First-principles data

When CaGaSi [Pmmm, #47] (in the unit cell of SrGaSi) is calculated with rVV10, the mean density of states in a window of roughly ±0.2 eV centred on E$_F$ is 0.398 states/eV per atom.